crystal; space group; system; method; result; lab value
Ti4FeAu3; P4/mmm, tetragonal; -0.75% biaxial strain in the (110) plane; DFT (r2SCAN); "a-axis lattice constant 2.911 angstrom; unit cell dimension c 14.79 angstrom; density ρ 11.10 g/cm^3; mean nearest-neighbour (NN) spacing 2.718 angstrom; distance from iron to the closest atom in its first coordination shell 2.522 angstrom; longest center-to-vertex distance in the Fe coordination polyhedron 2.550 angstrom"; -
PbHfS3; R3c, rhombohedral; -1.6% biaxial strain in the (0001) plane; hybrid DFT (HSE06); "a-axis lattice constant 6.808 angstrom; unit cell dimension c 17.52 angstrom; density ρ 6.825 g/cm^3; mean nearest-neighbour (NN) spacing 2.565 angstrom; distance from lead to the closest atom in its first coordination shell 2.928 angstrom; longest center-to-vertex distance in the Pb coordination polyhedron 2.942 angstrom"; unstrained PbHfS3 (orthorhombic, Pnma): density = 6.84 g/cm³ (X-ray density)
SnSi2; P3m1, trigonal; -; DFT (PBEsol); "a-axis lattice constant 4.105 angstrom; unit cell dimension c 20.14 angstrom; density ρ 3.952 g/cm^3; mean nearest-neighbour (NN) spacing 2.440 angstrom"; -
Ga4NP3; P3m1, trigonal; at 3 GPa; DFT (r2SCAN); "a-axis lattice constant 3.658 angstrom; unit cell dimension c 12.05 angstrom; density ρ 4.587 g/cm^3; mean nearest-neighbour (NN) spacing 2.185 angstrom; distance from gallium to the closest atom in its first coordination shell 1.950 angstrom; longest center-to-vertex distance in the Ga coordination polyhedron 2.337 angstrom"; -